Simulation summary

Compound  Space group  Functional  Result
Sr2Au2Sn3  Cmcm  r2SCAN meta-GGA  nearest neighbours (Au–Sn) 2.77 Å; nearest neighbours (Sr–Sn) 3.35 Å
Cr2MoV2  R-3m  r2SCAN meta-GGA  nearest neighbours (Cr–Cr) 2.47 Å; nearest neighbours (V–Cr) 2.54 Å; nearest neighbours (V–Mo) 2.58 Å
Nb2AuAgSe4  P-3m1  r2SCAN meta-GGA  nearest neighbours (Au–Se) 2.44 Å; nearest neighbours (Ag–Se) 2.51 Å; nearest neighbours (Nb–Se) 2.59 Å
Rb2NaNp3O12  R-3m  r2SCAN meta-GGA  nearest neighbours (Np–O) 1.82 Å; nearest neighbours (Na–O) 2.39 Å; nearest neighbours (Rb–O) 3.17 Å
ThRb3F7  Cm  r2SCAN meta-GGA  nearest neighbours (Th–F) 2.29 Å; nearest neighbours (Rb–F) 2.75 Å
AgPt2Hf  I4/mmm  r2SCAN meta-GGA  nearest neighbours (Hf–Pt) 2.84 Å; nearest neighbours (Pt–Ag) 2.84 Å
ZnIrNi6  P4/mmm  r2SCAN meta-GGA  nearest neighbours (Ni–Ni) 2.51 Å; nearest neighbours (Ni–Zn) 2.51 Å; nearest neighbours (Ni–Ir) 2.53 Å
SrK2Br2Cl2  C2/m  r2SCAN+rVV10  nearest neighbours (Sr–Cl) 2.88 Å; nearest neighbours (Sr–Br) 2.98 Å; nearest neighbours (K–Cl) 3.20 Å
Li3BaSb2  C2/m  r2SCAN+rVV10  nearest neighbours (Li–Sb) 2.74 Å; nearest neighbours (Ba–Sb) 3.58 Å
NpHgTl2I6  R3  r2SCAN+rVV10  nearest neighbours (Np–I) 2.98 Å; nearest neighbours (Tl–I) 3.42 Å; nearest neighbours (Tl–Hg) 3.48 Å
TeSe  I4/mmm  r2SCAN+rVV10  nearest neighbours (Te–Se) 2.91 Å
Al2Au4CuLa  R-3m  r2SCAN meta-GGA  nearest neighbours (Au–Al) 2.66 Å; nearest neighbours (Cu–Au) 2.67 Å; nearest neighbours (La–Au) 3.16 Å